Computed values

polar orthorhombic (Pca21) HfO2 with S on 6.25% of the anion sites, stress-free, Hf32O60S4 cell, single domain, axis 1 the long one and 3 along the polarization as counted from fluorite
functional: r2SCAN+rVV10
piezoelectric tensor component e33 at fixed internal coordinates: 0.49 C m⁻²
ion-relaxation contribution to e33: -2.28 C m⁻²
frozen-ion elastic constant C33: 410 GPa

charge-compensated Y/Si co-doped polar orthorhombic ZrO₂ (Pca2_1) with Y on 12.5% and Si on 6.25% of cation sites and vacancies on 3.12% of O sites, zero stress, single Zr₂₆Y₄Si₂O₆₂ SQS, single domain, axis 1 ∥ long axis, axis 3 ∥ P (fluorite reference)
functional: r2SCAN+rVV10
piezoelectric tensor component e33 at fixed internal coordinates: 0.49 C m⁻²
ion-relaxation contribution to e33: -1.16 C m⁻²
frozen-ion elastic constant C33: 419 GPa

Hf₀.₅Zr₀.₅O₂ (polar orthorhombic Pca2₁) doped with Pr on 12.5% of the cation sublattice and charge-balanced by vacancies on 3.12% of O sites, zero stress, single Hf₁₄Zr₁₄Pr₄O₆₂ SQS, single domain, axis 1 ∥ long axis, axis 3 ∥ P (fluorite reference)
functional: r2SCAN+rVV10
piezoelectric tensor component e33 at fixed internal coordinates: 0.51 C m⁻²
ion-relaxation contribution to e33: -1.60 C m⁻²
frozen-ion elastic constant C33: 410 GPa

Y/W co-substituted Pca2₁ Hf₀.₅Zr₀.₅O₂ (Y on 6.25% of cation sites, W on 3.12% of cation sites), zero stress, single Zr₁₅Hf₁₄Y₂WO₆₄ SQS, single domain, axis 1 ∥ long axis, axis 3 ∥ P (fluorite reference)
functional: r2SCAN+rVV10
piezoelectric tensor component e33 at fixed internal coordinates: 0.63 C m⁻²
ion-relaxation contribution to e33: -2.21 C m⁻²
frozen-ion elastic constant C33: 434 GPa